Computed values

According to r2SCAN, rhombohedral Ca4N8Nb3Zr in R-3m has a lightness (L*) of 57, a CIELAB a* of -11, a b* coordinate in CIELAB colour space of -9 and a C* of 14.

According to r2SCAN, orthorhombic Au3Yb in Pmmn has an Yb-projected spin moment magnitude from a calculation with spin-orbit coupling of 0.15 Bohr magnetons.

At the r2SCAN+rVV10 shifted to the HSE06 gap level, C8H10Cl2O4Pb2 in P21/c shows a direct-transition absorption onset at α = 1 × 10⁴ cm⁻¹ of 5.25 eV, a theoretical energy difference ΔE (absorption onset minus band gap) of 0.30 eV, a direct-transition absorption onset at α = 10 × 10⁴ cm⁻¹ of 5.46 eV, an α_direct at λ = 589 nm of 0.00 per μm and a photovoltaic efficiency limit of a 0.5 μm film from direct optical transitions of 0.0 %.

At the r2SCAN level, orthorhombic AgBa6Mg5 in Cmmm shows an elastic stiffness constant C11 of 35.1 GPa, an elastic stiffness constant C12 of 4.0 GPa, an elastic stiffness constant C13 of 13.0 GPa, an elastic stiffness constant C22 of 35.5 GPa, an elastic stiffness constant C23 of 13.6 GPa and an elastic stiffness constant C33 of 25.7 GPa.

At the r2SCAN level, orthorhombic Fe4ScSi2 in Pnnm shows a net magnetic moment μ of 0.0 Bohr magnetons per atom.

At the r2SCAN level, monoclinic LiNaS3Th in P21/m shows a conduction-band effective mass of 1.10 mₑ.

According to r2SCAN, Rh2Ir in I4/mmm has a C_abs/V of a small sphere in water (400–700 nm) of 6.3 μm²/μm³ and a C_abs/V of a small sphere in water (700–1350 nm) of 1.6 μm²/μm³.

According to r2SCAN+rVV10 shifted to the HSE06 gap, C5H5NO4S in P212121 has a direct-transition absorption onset at α = 1 × 10⁴ cm⁻¹ of 5.19 eV, a theoretical energy difference ΔE (absorption onset minus band gap) of 0.02 eV, a direct-transition absorption onset at α = 10 × 10⁴ cm⁻¹ of 5.28 eV, an α_direct at λ = 589 nm of 0.00 per μm and a photovoltaic efficiency limit of a 0.5 μm film from direct optical transitions of 0.0 %.

According to r2SCAN, tetragonal Cr4MnV3 in P4/mmm has a C_abs/V of a small sphere in water (400–700 nm) of 7.4 μm²/μm³ and a C_abs/V of a small sphere in water (700–1350 nm) of 5.3 μm²/μm³.

According to HSE06, monoclinic MnO7P2 in P21 has a theoretical E_gap of 3.3 eV.

At the r2SCAN shifted to the HSE06 gap level, CsTlSc2S4 in P-6m2 shows a theoretical energy difference ΔE (absorption onset minus band gap) of 1.07 eV, a direct-transition absorption onset at α = 10 × 10⁴ cm⁻¹ of 3.51 eV, an α_direct at λ = 589 nm of 0.00 per μm and a photovoltaic efficiency limit of a 0.5 μm film from direct optical transitions of 2.0 %.

According to r2SCAN, monoclinic Ni2PuRb2S4 in C2/m has a Ni atomic magnetic moment μ(Ni) of -1.08 Bohr magnetons and a Pu atomic magnetic moment μ(Pu) of 4.53 Bohr magnetons.